DFT results

monoclinic Ca4SiN4 [P21/c, monoclinic], carbon incorporated on the nitrogen sublattice, 4e (0.4, 0.53, 0.6) by HSE06 hybrid DFT -> transition level above valence band (+3/+2) 0.14 eV, transition level below conduction band (+3/+2) 2.33 eV, transition level above valence band (0/-1) 1.65 eV, transition level below conduction band (0/-1) 0.81 eV